Computed values

Calculations on a Ga atom (in CH3Ga; bonded to C, and to 4 O of the surface) of the adsorbed product of the step O-H* + O-GaMe2* → (O)2GaMe* + CH4 (earlier: GaMe3 binds at O-H and loses Me as CH4) on rutile SnO2(110) hydroxylated to 4.7 terminal OH and 4.7 bridging OH per nm² (θ = 0.78 nm⁻²) with r2SCAN+rVV10 (remark: the product may have lower forms) yield a bond length Ga-C of 1.94 Å, a shortest bond length Ga-O (to the surface) of 2.04 Å, a longest bond length Ga-O (to the surface) of 2.15 Å and a height above the adsorbate-free surface's top heavy atom of 0.3 Å.